compound & case & functional & result \\
\hline
first intermediate in the aqueous cleavage of the Si-O bond of Si(OH)3-OSi(OH)F2 (a cluster model of SiO2) by water (helped by H3PO4) & 3 further explicit waters, etchant at 1 mol/L, associative path; at this point: adduct & B3LYP-D4/C-PCM & Si–O distance to the leaving group 1.705 Å \\
SiF$_3$-OAs(OH)$_2$ dissolved in water & prior to attack on the bond marked by the dash & B3LYP-D4/C-PCM & Si–O distance to the leaving group 1.585 Å \\
the second intermediate in the aqueous cleavage of the Si-O bond of Si(OSiH3)(OH)2-OSiH3 (a cluster model of SiO2) by H3PO4 & 3 further explicit waters, etchant at 1 mol/L, associative path; at this point: adduct & B3LYP-D4/C-PCM & Si–O distance to the leaving group 1.910 Å \\
intermediate in the aqueous cleavage of the Si-O bond of SiH2(OSiH3)-OSiH3 (a cluster model of hydrogen silsesquioxane) by water (helped by H3PO4) & 3 further explicit waters, etchant at 1 mol/L, associative path; at this point: adduct & B3LYP-D4/C-PCM & Si–O distance to the leaving group 1.832 Å \\
third transition state in the aqueous cleavage of the Si-O bond of SiF3-OSiH3 (a cluster model of SiO2) by F⁻ with NH4⁺ & 3 further explicit waters, etchant at 1 mol/L, its parts already together, associative path; at this point: 3 H transfers & B3LYP-D4/C-PCM & Si–O distance to the leaving group 1.793 Å; imaginary frequency magnitude 622 cm⁻¹ \\
homogeneous gas reaction in which Si(OCH$_3$)$_4$ and BH$_3$ swap ligands to yield SiH(OCH$_3$)$_3$ and BH$_2$OCH$_3$ & - & ωB97X-D3(BJ) & r(Si–O) of the reacting bond in the first reactant 1.63 Å; first-reactant Mayer bond order for the Si–O bond that undergoes reaction 1.21; Hirshfeld atomic charge on silicon in reactant 1 0.55 e; reacting B-H bond distance in reactant 2 1.20 Å; second-reactant Mayer bond order for the B–H bond that undergoes reaction 0.98; Hirshfeld charge of the boron atom in the second reactant 0.18 e \\
gas-phase reaction Si(CH3)3(OCH3) + Si(OH)(NH2)3 → Si(CH3)3(OSi(NH2)3) + CH3OH & second reactant: a molecular model of a silanol on nitride; surface modeled: silicon nitride & ωB97X-D3(BJ) & length of the new silicon–oxygen bond in the first reaction product 1.65 Å; Si–O Mayer bond order in the first product (new bond) 1.10; Si Hirshfeld charge (reaction site, first product) 0.45 e; new H–O bond length in the second product 0.96 Å; MBO(H–O) for the new bond in the second product 0.98 \\
the second transition state in the aqueous cleavage of the Si-O bond of SiF3-OSiF3 (a cluster model of SiO2) by HF with H3O⁺ & 3 further explicit waters, etchant at 1 mol/L, its parts already together, associative path; at this point: Si-O forms & B3LYP-D4/C-PCM & Si–O distance to the leaving group 1.691 Å; imaginary frequency magnitude 48 cm⁻¹; incipient Si–O bond length 2.949 Å; entering group–reaction centre–leaving group angle 73 ° \\